DFT results

compound & space group & case & theory & result \\
\hline
ordered BeSe₀.₅S₀.₅ & P-4m2, no. 115 & - & PBEsol, with HSE06's band energies & hole weighted mobility μw (mobility × DOS mass^(3/2)) 110 cm2/V·s; μp in the basal plane of a uniaxial (tetragonal, trigonal or hexagonal) crystal 270 cm2/V·s \\
Al2CS & P-3m1 & temperature: 300 & HSE06+D3 & lattice thermal conductivity along the most conductive direction at 300 K from the Boltzmann transport equation with HSE06 117.07 W m-1 K-1; mean lattice contribution to the thermal conductivity at 300 K with all elements monoisotopic (Boltzmann equation, HSE06) 81.38 W m-1 K-1; four-phonon scattering fraction for heat-carrying phonons at 300 K (BTE, HSE06) 3.6 %; thermal-conductivity-weighted median phonon mean free path at 300 K from HSE06 BTE calculations 327.2 nm; aa component of the lattice thermal conductivity tensor at 300 K (phonon Boltzmann equation, DFT-HSE06) 117.07 W m-1 K-1; HSE06-BTE κl ∥ b at 300 K 117.07 W m-1 K-1 \\
Zr3Os & I-42m & (211) surface & r²SCAN & γ_surf 1.83 J/m^2 \\
Cu2ZnSiTeS3 & Pmn21 & - & r²SCAN & lattice thermal conductivity along the most conductive direction at 300 K (BTE, r2SCAN) 6.92 W m-1 K-1 \\
ordered Mg₀.₂Zn₀.₈Te & I-4, no. 82 & temperature: 900, bands: hse06, carriers: holes, doping: 19 & phonons at Γ and the response to a field (r²SCAN) & total (electronic + ionic) dielectric constant passed to AMSET 9.8; effective polar optical phonon energy ħω_po 26 meV \\
ordered Zr₀.₇₅Ti₀.₂₅O₂ & I-42m, no. 121 & - & HSE06 & calculated Eg (direct) 5.26 eV; bandgap calculated with spin–orbit coupling (SOC) 5.20 eV; ρ 5.67 g/cm³; energy relative to competing phases 34 meV/atom \\
Mg2AsN3 & Cmc21 & (100) surface & r²SCAN & γ_surf 1.49 J/m^2 \\
CaAl₂Ge₂(10-12) & P-3m1, no. 164 & - & r²SCAN+rVV10 & γ_surf 0.99 J/m^2 \\
Y₁₂MgNi₆ & Im-3, no. 204 & - & r²SCAN & G-modulus 21 GPa; Young modulus 55 GPa \\
Ti3AsN2 & P63/mmc & - & r²SCAN & atomic volume 11.7 Å^3/atom \\
Fe5Ge & P-3m1 & (11-20) surface & r²SCAN & γ_surf 2.03 J/m^2 \\
AgInTeS(101) & I2₁2₁2₁, no. 24 & - & r²SCAN & γ_surf 0.33 J/m^2 \\